Computed values

| crystal | symmetry | system | method | remark | result |
|---|---|---|---|---|---|
| hydroxylated (-111) face of monoclinic-phase HfO2 bearing 2.3 terminal and 2.3 bridging OH groups per square nanometer | - | Si atom (bonded to 2 C and Cl, and to O of the surface) of intact adsorbed SiMe2Cl2, 0.76 nm⁻² coverage | r²SCAN on r²SCAN+rVV10 geometries | partly dissociated, with a bond stretched by over 18%; at best metastable, as a reacted form is lower | ground-state q_Bader(Si) 2.84 e; q_Bader(Si) with the core hole (hole charge included) 2.06 e; Bader electron gain ΔN of the adsorbate in response to core ionization (overestimates the transferred charge) 0.26 |
| reaction SiH2Cl2* → SiHCl2* + H* on Ni/Si-terminated NiSi(111) precovered with 1.9 (Cp) per nm² | - | 1.54 nm² surface supercell | harmonic transition-state theory on rev-vdW-DF2 | this method missed its lab check on clean surfaces' barriers; getting through the layer probably has a higher barrier; no saddle, as the path falls straight to the products | log10 of the backward rate constant in site⁻¹ s⁻¹ at 300 °C and unit coverages 0.6; log10 of the reactive uptake coefficient at 300 °C, excluding site blocking by the layer -0.4 |
| sphalerite (zinc sulfide) | - | titanium-for-zinc substitution (TiZn), spin state with total moment 1 μB for defect charge +1 and 2 μB for defect charge 0 | HSE | - | offset ΔQ of the potential energy curve minima for charge states +1 and 0 1.65 amu^½ Å; peak atomic displacement for the +1/0 charge-state pair 0.08 angstrom |
| hexagonal La2O3 | P-3m1 | F on O's site next to Ge on La's site, charge -1, spin 1/2, on the O site with 4 La at a mean 2.39 Å, about C1 symmetry, nucleus: O with 5 La at 2.39 to 2.85 Å, 3.44 Å from the atom with the most spin | HSE | this charge is never the stable one | ¹⁷O A_iso -9.18 MHz; axial component of the ¹⁷O hyperfine tensor, (A∥ − A_iso)/2 -2.23 MHz; oxygen-17 quadrupole coupling constant (QCC) 1.54 MHz; EFG asymmetry parameter η 0.22; net unpaired spin inside the atomic Voronoi polyhedron 0.023 electrons; PAW-sphere s spin population of the atom 0.001 electrons |
| gas-phase silylation MoH2(EtCp)2 + SiH4 → MoH(EtCp)2(SiH3) + H2 | - | - | PBE0-D3(BJ)//ωB97X-D3(BJ) | not checked against measurements | ΔH‡ (298 K, singlet path, vs. separated reactants) 171.5 kJ mol⁻¹ |
| thermal ALD of Co on Co(0001) using CoH(PF3)4 and CH3CH(CH3)OH | - | doses: 10 Pa for 2 s then 100 Pa for 10 s, with 5 s purges | a mean-field microkinetic model on optB88-vdW//rev-vdW-DF2 (worse than guessing on published processes) | this model missed its lab check; saturation is unsure, as dense layers rebuild the surface; unlimited, CVD-like growth from an endless supply of gas, with solid C favoured; not yet steady | net number of Co atoms deposited per unit area per cycle at 200 °C 8.0 atoms/nm² |
| an O vacancy with added H near the interface of amorphous HfO2 on amorphous In2O3 | - | 0.0 Å into the amorphous HfO2 from interface 1 | HISS | one site in one model; the defect moves or rebonds away from this site; a lower structure may be missing; the passivant doesn't stay bonded at the defect; its depth differs with its charge; not checked against measurements | energy released on binding a free H atom, with the Fermi level at the valence-band maximum of amorphous In2O3 5.72 eV; Eb(H) at EF = midgap of a-In2O3 (vs. free H atom, Eb > 0 means bound) 4.24 eV; H binding energy with EF at the conduction band edge of a-In2O3 (free-atom reference, positive = bound) 2.76 eV |
| dissociation of adsorbed SiHSi into adsorbed SiH and Si on Rh(100) | - | - | harmonic transition-state theory on RPBE//rev-vdW-DF2 | - | log10 of the backward rate constant in site⁻¹ s⁻¹ at 300 °C and unit coverages 2.3 |